{"compound": "wurtzite GaN", "space_group": "P6_3mc", "system": "gold incorporated on the gallium sublattice, charge 0, spin 1, about Cs symmetry, nucleus: Ga with 4 N at 1.94 to 1.95 Å, 3.24 Å from the atom with the most spin, mean of 2 alike", "method": "HSE06 hybrid DFT", "remark": "the ground state is unsure", "nuclear quadrupole coupling constant (NQCC) of gallium-69 [MHz]": 6.89, "η_EFG": 0.29, "Voronoi spin population of the atom [electrons]": -0.001, "net s-electron spin within the atom's projector augmented-wave sphere [electrons]": -0.003, "p-orbital spin population in the atom's PAW sphere [electrons]": -0.004, "d-orbital spin population in the atom's PAW sphere [electrons]": 0.005}
{"compound": "β-Ga2O3", "space_group": "C2/m", "system": "pair made of titanium incorporated on the gallium sublattice and aluminum incorporated on the gallium sublattice, charge 0, spin 1/2, on the Ga site with 6 O at a mean 2.00 Å and the Ga site with 6 O at a mean 2.00 Å, about C1 symmetry, nucleus: Ga with 4 O at 1.83 to 1.87 Å, 3.44 Å from the atom with the most spin", "method": "DD-PBE0 on HSE06 geometries", "nuclear quadrupole coupling constant (NQCC) of gallium-69 [MHz]": 15.3, "Voronoi spin population of the atom [electrons]": 0.001}